Within HSE06@PBE, B₆N₅P (Cm) is found to have a theoretical band gap of 2.32 eV.